## B4 C1 in Cm, Cu at an interstitial site (Cu_i)
DD-RSH-CAM results
r_min(Cu–B), charge state q = +1: 1.98 Å
r_min(Cu–B), charge state q = -1: 1.94 Å